DFT results

Compound & Symmetry & System & Method & Remark & Result \\
\hline
AuNO2F6 & P2/m & at 0.5 GPa & r2SCAN+D4 & - & calculated band gap E$_g$ 2.36 eV \\
Hf4C2SbP & P-6m2 & - & r2SCAN & - & density of electronic states g(E) within roughly 0.2 eV on either side of the Fermi level 0.439 states/eV per atom \\
ordered Zn$_{0.5}$Cd$_{0.5}$N$_6$ & P1, triclinic & - & r2SCAN & - & static dielectric constant ε$_0$ 5.7 \\
MgCd3Se2Te2 & Amm2 & - & PBEsol & - & conduction-band effective mass 0.08 m_0 \\
Fe$_2$GaB$_2$ & Cmmm, orthorhombic & - & r2SCAN & - & cell volume per atom 9.1 Å^3/atom \\
RbCu$_2$VS$_4$ & Ama2, orthorhombic & +6.75% shear deformation between [100] and [010] & PBEsol & - & lowest optical-branch frequency at the BZ center (negative for an imaginary mode) 48.54 1/cm \\
stannite Cu2ZnSiTe4 & I-42m & - & BLYP+D3(BJ)-ATM & without LO-TO splitting & ω$_{max}$(Γ) 344 1/cm \\
FePt$_2$Ni & P4/mmm, tetragonal & - & r2SCAN & - & cell volume per atom 13.5 Å^3/atom \\